- K2CdSn in Cmcm, neutral Sn interstitial, 32-atom cell: DFT (r2SCAN) largest shift of a host atom 1.148 Å
- TiPtS3Se in Cm, no. 8, neutral Pt vacancy (VPt), 36-atom cell, from the pure elements: r2SCAN+rVV10 (remark: doubtful: it includes the strain energy of another functional's geometry) formation energy 3.10 eV
- (11-20) PtFeO2 surface in R-3m, no. 166, 5.6 Å film: MACE-MPA-0 (machine-learned potential) surface energy 0.86 J/m2
- BeHg3S4 in P-43m, no. 215: rMGGAC onset of strong absorption (10 per μm) 2.830 eV, reflectance at 589 nm 21.73 %, refractive index at 589 nm 2.725, extinction coefficient at 589 nm 0.226, refractive index at 193 nm 2.158, extinction coefficient at 193 nm 1.317
- CeNiAs in P-6m2, no. 187, neutral Ce vacancy (VCe), 24-atom cell: HISS density of states within about 0.4 eV of the Fermi level 0.328 states/eV per atom, spin polarisation near the Fermi level -1.19 %, net spin moment of the cell 7.406 μB, largest spin moment on one atom 0.990 μB
- ordered MgIn0.5Ga0.5 in P4/mmm, no. 123, neutral Ga vacancy (VGa), 32-atom cell: revTPSS density of states within about 0.4 eV of the Fermi level 0.401 states/eV per atom
- BaRh6Si4 in P-6m2, Ge substituting for Si (9-fold site), 1 in 12: optB88-vdW density of states within about 0.4 eV of the Fermi level 0.388 states/eV per atom
- Zr4PtSi in P4/mcc, neutral Pt interstitial, 24-atom cell: GAM density of states within about 0.4 eV of the Fermi level 0.909 states/eV per atom
- (110) FeCo2Ni surface in P4mm, no. 99, 7.0 Å film: DFT (r2SCAN) work function 4.48 eV
- YScAg4 in P4/mmm, (110) surface, 10.1 Å film: vdW-DF3-opt2 density of states within about 0.2 eV of the Fermi level 0.624 states/eV per atom
- Y2Zn3Ge in Fmmm, no. 69, neutral Y vacancy (VY) (next to 4 Ge and 8 Zn), 36-atom cell: r2SCAN+rVV10 density of states within about 0.4 eV of the Fermi level 0.463 states/eV per atom
- Hf6PtSe2 in P-62m, no. 189: PET-MAD-S 1.6 (machine-learned potential) shear modulus (Hill average) 62.46 GPa, Young's modulus (Hill average) 162.8 GPa, elastic constant C11 207.2 GPa, elastic constant C12 91.23 GPa, elastic constant C13 107.5 GPa, elastic constant C33 213.4 GPa